Task: estimate the HSE06 (partly with r2SCAN force constants) + T-matrix and Boltzmann transport result for Sc on Ga's site in ZnInGaO4 (space group R3m) (ordered model, neutral, 1e20 defects/cm³, averaged over directions) (remark: the same calculation in r2SCAN missed its lab check; the real, disordered material conducts heat much less well).
Answer: lattice thermal conductivity at 300 K with defect scattering from the mass difference only 25.2 W/mK and LTC at 300 K with the defect modelled solely by changes in interatomic force constants 24.9 W/mK

Task: estimate the HSE06 (partly with r2SCAN force constants) + T-matrix and Boltzmann transport result for Pd on Si's site in 4H-SiC (space group P63mc) (4H polytype, hexagonal (h) Si site, charge -1, 3 unpaired electrons, no free-carrier scattering, averaged over directions) (remark: the same calculation in r2SCAN missed its lab check on dopants that give free carriers; the defect's scattering is probably a little low; leaves out scattering by the defect's spin or reorientation; rough, as it's largely extrapolated to long waves; from a small supercell, whose images affect the defect strongly).
Answer: κL at 300 K with 1 × 10²¹ defects/cm³ 57.7 W/mK